Simulation summary

- Sc6Pt5Al in P2/m, no. 10: r²SCAN wavelength of the dip in reflectivity 400 nm, reflectivity at the bottom of the spectral dip 28 %
- Y2CoAl3 in R-3m: r²SCAN 400–700 nm absorption cross section per volume of a sphere in water in the small-particle limit 17 μm²/μm³, 700–1350 nm absorption cross section per volume of a sphere in water in the small-particle limit 5.3 μm²/μm³